Simulation summary

* titanium(III) nitride (TiN): r²SCAN resistivity at 300 K 16.5 μΩ cm [experimental value: resistivity 25 μΩ cm (rock-salt)]
* Lu2Ru (#139): r²SCAN resistivity at 300 K 14.4 μΩ cm
* SrNiPt2Al2 (#65): GGA-PBEsol resistivity at 300 K 9.4 μΩ cm
* LiMgPtAl (#216): r²SCAN resistivity at 300 K 6.0 μΩ cm
* Li2Be3Si (P63/mmc): GGA-PBEsol resistivity at 300 K 14.3 μΩ cm
* half-Heusler MgCuSn: r²SCAN resistivity at 300 K 5.8 μΩ cm
* MoTcP2 (#187): r²SCAN resistivity at 300 K 22.7 μΩ cm
* Li2CaAu4 (#139): GGA-PBEsol resistivity at 300 K 8.9 μΩ cm